First-principles data

Q: What does r²SCAN give for F1 In1 O3 Te1 (P21/c)?
A: The electronic permittivity is 3.76.

Task: estimate the r²SCAN result for LiScS2 (Cmmm).
Answer: density 2.72 g/cm³, energy above competing phases 52 meV/atom and cohesive energy 4.85 eV/atom

Task: estimate the r²SCAN result for YPdGe2 (Immm).
Answer: volume 19.3 Å³/atom

Q: What does HSE06 with spin-orbit coupling give for TlCdAsTe3 (Pc)?
A: The band gap with spin-orbit coupling in HSE06 is 0.81 eV, the spin splitting at the valence edge in HSE06 is 139 meV, the Rashba coefficient of the valence edge in HSE06 is 0.93 eV Å, the share of the valence edge's spins on one axis in HSE06 is 95 %, the overall share of the valence edge's spins on one axis in HSE06 is 95 % and the spin splitting at the conduction edge in HSE06 is 66 meV.